Computed values

Compound & Space group & System & Method & Remark & Energy of substitution [eV] \\
\hline
intermetallic CaAg$_{6}$Ga$_{4}$ & P$\bar{6}$m2 & platinum on the silver site (10-fold site), substitution level 1/18 & HSE06 hybrid DFT & doubtful: it includes the strain energy of another functional's geometry & -1.44 \\
CuBC4N4 & P-43m & Cl substituting for N, 1 in 16 & r2SCAN meta-GGA & doubtful: it includes the strain energy of another functional's geometry & 2.59 \\
3R-GaAgO$_{2}$ & - & germanium on the oxygen site, substitution level 1/14 & HSE06 hybrid DFT & doubtful: it includes the strain energy of another functional's geometry & 7.02 \\
intermetallic ScAuZnIn & F$\bar{4}$3m & mercury on the zinc site, substitution level 1/8 & optPBE-vdW & doubtful: it includes the strain energy of another functional's geometry & 0.27 \\
NaTlCdTe2 & C2/m & Bi substituting for Cd, 1 in 6 & AM05 & doubtful: it includes the strain energy of another functional's geometry & 1.36 \\
ZnCd$_{3}$Se$_{2}$Te$_{2}$ & Pm & copper on the cadmium site (site 2 of 3), substitution level 1/12 & DFT-LDA & doubtful: it includes the strain energy of another functional's geometry & 1.32 \\
Ag$_{2}$ZnI$_{4}$ (silver zinc iodide) & Pmn2$_{1}$ & bismuth on the zinc site, substitution level 1/4 & MS-PBEl & doubtful: it includes the strain energy of another functional's geometry & 1.89 \\
intermetallic CuAl$_{5}$ & P4/mmm & zinc on the aluminum site (site 1 of 3), substitution level 1/20 & DFT-LDA & doubtful: it includes the strain energy of another functional's geometry & 0.02 \\
D019 MoCo3 & P63/mmc & Au substituting for Mo, 1 in 6 & PET-OMat-S (machine-learned potential) & - & 1.80 \\
CdAt$_{3}$ & C2 & bromine on the astatine site (site 1 of 4), substitution level 1/24 & r2SCAN meta-GGA & - & -0.41 \\
Ta$_{2}$O$_{5}$ (tantalum oxide) & Cmmm & palladium on the tantalum site, substitution level 1/8 & r2SCAN meta-GGA & - & 11.79 \\
L21 AlCo$_{2}$Ti & - & rhodium on the cobalt site, substitution level 1/16 & DFT (PBEsol) & - & -0.58 \\
intermetallic Pt$_{2}$In$_{3}$ & P$\bar{3}$m1 & thallium on the indium site (11-fold site), substitution level 1/18 & PET-MAD-S 1.6 (machine-learned potential) & - & 0.91 \\
CdSnZn2Te4 & I-4 & Ga substituting for Cd, 1 in 4 & SevenNet-0 (machine-learned potential) & - & 0.53 \\
Y$_{4}$TaN$_{5}$ (yttrium tantalum nitride) & I4 & oxygen on the nitrogen site (6-fold site), substitution level 1/20 & MACE-MPA-0 (machine-learned potential) & - & -2.33 \\
Cu$_{6}$TaNbSe$_{8}$ (copper tantalum niobium selenide) & I$\bar{4}$m2 & phosphorus on the selenium site (next to 3 Cu and 1 Ta), substitution level 1/16 & DFT (PBEsol) & - & 1.41 \\
Ba$_{3}$ScNb$_{2}$O$_{9}$ (barium scandium niobium oxide) & P$\bar{3}$m1 & cesium on the barium site (site 2 of 2), substitution level 1/6 & DFT (PBEsol) & - & 2.40 \\
Mn$_{2}$CoGe (manganese cobalt germanide) & F$\bar{4}$3m & ruthenium on the cobalt site, substitution level 1/8 & MACE-MPA-0 (machine-learned potential) & - & 0.25 \\
L12 Pd$_{3}$Fe & - & silver on the iron site, substitution level 1/8 & HSE06 hybrid DFT & - & 1.02 \\
chalcopyrite InCuSe$_{2}$ & I$\bar{4}$2d & chlorine on the selenium site, substitution level 1/16 & AM05 & doubtful: it includes the strain energy of another functional's geometry & 0.75 \\
intermetallic Ag$_{3}$Al & C2/m & cadmium on the aluminum site, substitution level 1/8 & r2SCAN meta-GGA & - & -0.09 \\
AlSb (aluminum antimonide) & F$\bar{4}$3m & bismuth on the aluminum site, substitution level 1/27 & HSE06 hybrid DFT & doubtful & 1.82 \\
Sr$_{2}$IrPt$_{3}$Ge$_{4}$ (strontium iridium platinum germanide) & C222 & lanthanum on the strontium site, substitution level 1/6 & vdW-DF2 & doubtful: it includes the strain energy of another functional's geometry & -0.24 \\
Ca$_{2}$Ta$_{2}$O$_{7}$ (calcium tantalum oxide) & Fd$\bar{3}$m & bismuth on the calcium site, substitution level 1/8 & DFT (PBEsol) & - & 5.59 \\
intermetallic Ti$_{5}$MoCo$_{4}$ & P4/mmm & zirconium on the titanium site (site 2 of 3), substitution level 1/20 & HSE06 hybrid DFT & - & 0.40 \\
intermetallic NbIrCo$_{4}$ & F$\bar{4}$3m & manganese on the cobalt site, substitution level 1/16 & r2SCAN meta-GGA & - & -0.21 \\
Sr3CaFe4O12 & P4/mmm & Zn substituting for Fe, 1 in 8 & HSE06 hybrid DFT & doubtful: it includes the strain energy of another functional's geometry & 2.32 \\
Pt2AuTe3 & P-3m1 & Se substituting for Te, 1 in 18 & optPBE-vdW & doubtful: it includes the strain energy of another functional's geometry & 0.00 \\
Hf3Rh2PdGaAl2 & Cm & Co substituting for Rh, 1 in 6 & optB88-vdW & doubtful: it includes the strain energy of another functional's geometry & 0.86 \\
intermetallic ZrAu$_{3}$Al$_{2}$ & P6$_{3}$/mmc & platinum on the gold site (11-fold site), substitution level 1/18 & DFT (PBEsol) & - & -1.10 \\
AuRb$_{4}$I$_{2}$Cl & P2/m & selenium on the chlorine site, substitution level 1/4 & r2SCAN meta-GGA & - & 3.14 \\
intermetallic La$_{3}$Ga & P6$_{3}$/mmc & silicon on the gallium site, substitution level 1/6 & WC & doubtful: it includes the strain energy of another functional's geometry & -0.25 \\